Computed values

According to MEAM (force field), the (110) surface of V2Pd5 [C2/c] (8.7 Å film) has a surface energy of 2.09 J/m².
According to PBEsol+DMFT, neutral interstitial hydrogen in BaLaFeBiO6 [Cm] (30-atom supercell) has a largest lasting moment of a d shell in the paramagnet of 4.478 μB and a largest instantaneous moment of a d shell of 4.537 μB.
According to r2SCAN, a neutral Y vacancy in Ba3MgY3Se8 [R-3m] (30-atom cell, from the pure elements) has a formation energy of 5.28 eV.
According to r2SCAN, the Au3Ag2In (11-20) surface [P-6m2] (5.9 Å slab) (remark: doubtful: the cells may differ in a second way, such as a distortion that only some of them made, so their differences needn't come from the stated change) has a work function of 4.61 eV.
According to r2SCAN, the (100) surface of RuIn3 [Pnma] (7.3 Å film) has a density of states within about 0.2 eV of the Fermi level of 0.488 states/eV per atom.
According to PBEsol, FeCo2Pt5Ni2 [P2/m] has a volume of 13.0 Å³ per atom.
According to HSE06, ordered LuMo0.5W0.5N3 [R3] has a formation energy of -0.93 eV per atom.
According to HSE06, ScTiRu6B [F-43m] (remark: doubtful: it includes the strain energy of another functional's geometry) has a formation energy of -0.36 eV per atom.
According to PBEsol, the NaBi3O4Br2 (110) surface [Amm2] (5.9 Å slab) has an ionization potential of 5.00 eV.
According to PBEsol, the Hf2ZnC (10-10) surface [P6_3/mmc] (14.0 Å slab) has a computed band gap of 0.00 eV.
According to MEAM (force field), the FeCoNi2 (10-10) surface [P-3m1] (8.5 Å slab) has a surface energy of 1.84 J/m².
According to Stillinger-Weber (force field), ordered Cd0.8Zn0.2Te [I-4] has a lowest optical phonon at the zone centre (negative if imaginary) of 72.33 cm⁻¹.
According to WC, K2FeRuS6 [R3m] (remark: doubtful: it includes the strain energy of another functional's geometry) has an energy of mixing from KRuS3 and KFeS3 in the R-3m structure of 2.633 meV/atom.
At the LDA level, Sr4Cu3NiGe2Si2 [Fmm2] (remark: doubtful: it includes the strain energy of another functional's geometry) shows a formation energy of -0.43 eV per atom.
At the r2SCAN+SOC level, neutral interstitial nitrogen in Sc3Zn2Ga [P-3m1] (36-atom supercell) shows a density of states within about 0.4 eV of the Fermi level of 0.600 states/eV per atom.
At the LDA level, niobium-site titanium in Nb2Rh9Zn [P4/mmm] (Ti doping level: 25%) shows a density of states within about 0.4 eV of the Fermi level of 0.891 states/eV per atom.